DFT results

| compound | symmetry | system | experiment | theory | remark | result |
|---|---|---|---|---|---|---|
| MgCd$_{4}$SeTe$_{4}$ | #8 | Sb on the Te site (site 4 of 4), 25% Sb | - | r2SCAN | - | lattice parameter a 15.29 Å; unit-cell edge length b 4.405 Å; unit cell dimension c 11.31 Å; average distance from the dopant site to its 4 nearest neighbors 2.830 Å; relative change in volume per atom -0.480 % |
| Cu7In6 | R-3m | Zn substituting for In (16-fold site), 1 in 24 | - | r2SCAN | - | lattice parameter a 5.221 Å; unit cell dimension c 27.06 Å; average distance from the dopant site to its 16 nearest neighbors 2.972 Å; relative change in volume per atom -0.735 % |
| BaPt$_{4}$Ge$_{12}$ | #204 | Ag on the Pt site, 1 in 8 | - | r2SCAN | - | lattice parameter a 8.744 Å; average distance from the dopant site to its 6 nearest neighbors 2.654 Å; relative change in volume per atom 0.862 % |
| WTi$_{3}$C$_{4}$ | #139 | - | - | r2SCAN | - | lattice parameter a 4.322 Å; unit cell dimension c 8.655 Å |
| Ti$_{8}$Al$_{2}$C$_{3}$N$_{3}$ | #164 | Ga on the Al site, 12.5% Ga | - | r2SCAN | - | lattice parameter a 3.033 Å; unit cell dimension c 23.38 Å; average distance from the dopant site to its 12 nearest neighbors 2.938 Å; relative change in volume per atom -0.112 % |
| BaHSI | #186 | Lu on the Ba site, 1 in 8 | - | PBEsol | - | lattice parameter a 5.051 Å; unit cell dimension c 10.95 Å; average distance from the dopant site to its 3 nearest neighbors 2.673 Å; relative change in volume per atom -6.429 % |
| BaSi$_{4}$O$_{9}$ | #188 | Cd on the Si site (6-fold site), 1 in 8 | - | HSE06 | - | lattice parameter a 6.638 Å; unit cell dimension c 9.825 Å; average distance from the dopant site to its 6 nearest neighbors 2.146 Å; relative change in volume per atom 8.994 % |
| Ca$_{2}$MgZn$_{4}$Ge$_{3}$ | #115 | - | - | r2SCAN | - | lattice parameter a 4.166 Å; unit cell dimension c 11.10 Å |
| Ni$_{2}$AgCuIn$_{8}$ | #89 | Co on the Ni site (site 2 of 2), 1 in 4 | - | r2SCAN | - | lattice parameter a 6.631 Å; unit cell dimension c 5.350 Å; average distance from the dopant site to its 10 nearest neighbors 2.703 Å; relative change in volume per atom -0.101 % |
| PdBiS | #198 | Cl on the S site, 1 in 8 | - | r2SCAN | - | lattice parameter a 6.375 Å; average distance from the dopant site to its 4 nearest neighbors 2.709 Å; relative change in volume per atom 1.292 % |
| Pb$_{6}$S$_{2}$SeTe$_{3}$ | #12 | - | - | r2SCAN | - | lattice parameter a 7.702 Å; unit-cell edge length b 13.34 Å; unit cell dimension c 7.692 Å; theoretical density 7.888 g cm⁻³; mean nearest-neighbour distance 3.080 Å; β (conventional cell) 109.5 degrees |
| Sr$_{2}$Pd$_{3}$ZnSi$_{4}$ | #21 | Ni on the Pd site (4-fold site), 1 in 9 | - | r2SCAN | - | lattice parameter a 6.009 Å; unit-cell edge length b 6.020 Å; unit cell dimension c 10.16 Å; average distance from the dopant site to its 4 nearest neighbors 2.397 Å; relative change in volume per atom -0.957 % |
| Ti3Pd5 | P4/mmm | Ir substituting for Ti (next to 9 Pd and 5 Ti), 1 in 12 | - | r2SCAN | - | lattice parameter a 3.242 Å; unit cell dimension c 11.65 Å; average distance from the dopant site to its 14 nearest neighbors 2.927 Å; relative change in volume per atom -0.608 % |
| Sn2GeSi | P-6m2 | - | - | r2SCAN | - | lattice parameter a 4.281 Å; unit cell dimension c 14.09 Å |
| Hf3Ti2S10 | C2/m | - | - | r2SCAN+D3(BJ) | - | lattice parameter a 13.15 Å; unit-cell edge length b 3.549 Å; unit cell dimension c 13.55 Å; theoretical density 5.002 g cm⁻³; mean nearest-neighbour distance 2.467 Å; β (conventional cell) 92.56 degrees |
| Sc$_{2}$Se$_{3}$ | #12 | I on the Se site (site 1 of 2), 1 in 18 | - | r2SCAN | - | lattice parameter a 6.726 Å; unit-cell edge length b 11.55 Å; unit cell dimension c 6.742 Å; average distance from the dopant site to its 4 nearest neighbors 2.980 Å; relative change in volume per atom 1.161 % |
| NaCl-type ErS | - | - | a = 5.424 Å (NaCl type), density = 8.38 g/cm³ | PBEsol | not the ground state | lattice parameter a 5.465 Å; theoretical density 8.109 g cm⁻³; mean nearest-neighbour distance 2.733 Å; shortest interatomic distance 2.733 Å |
| FrSnAs | #186 | - | - | r2SCAN | - | lattice parameter a 4.256 Å; unit cell dimension c 14.29 Å; theoretical density 6.174 g cm⁻³; mean nearest-neighbour distance 3.050 Å; shortest interatomic distance 2.766 Å |
| NbWAl10 | P312 | - | - | r2SCAN | - | lattice parameter a 4.906 Å; unit cell dimension c 8.919 Å |
| BeTlSbCl$_{6}$ | #143 | - | - | r2SCAN+rVV10 | - | lattice parameter a 6.820 Å; unit cell dimension c 6.075 Å; theoretical density 3.717 g cm⁻³; mean nearest-neighbour distance 2.281 Å; mean interlayer spacing ⟨d⟩ 6.075 Å |
| 3R-CuGaO$_{2}$ | - | Pd on the Cu site, 14.3% Pd | - | r2SCAN | - | lattice parameter a 2.962 Å; unit cell dimension c 17.33 Å; average distance from the dopant site to its 2 nearest neighbors 2.012 Å; relative change in volume per atom 0.753 % |
| MgHf$_{3}$Pd$_{4}$ | #123 | - | - | r2SCAN | - | lattice parameter a 4.674 Å; unit cell dimension c 6.485 Å |
| ordered Mg$_{0.125}$Zn$_{0.875}$O | #119 | Cu on the Zn site (site 2 of 2), 1 in 14 | - | PBEsol | - | lattice parameter a 6.450 Å; unit cell dimension c 9.091 Å; average distance from the dopant site to its 4 nearest neighbors 1.977 Å; relative change in volume per atom -0.205 % |
| Ba$_{2}$IrO$_{4}$ | #123 | - | - | r2SCAN | not the ground state | lattice parameter a 6.076 Å; unit cell dimension c 3.634 Å |